Computed values

Compound & Symmetry & System & Method & Magnetic moment (q = 0) [μB] & Magnetic moment (q = -1) [μB] & Magnetic moment (q = -3) [μB] \\
\hline
hafnium dioxide & #29 & Sc_Hf–Sr_Hf center & HSE & 1 & 0 & 0 \\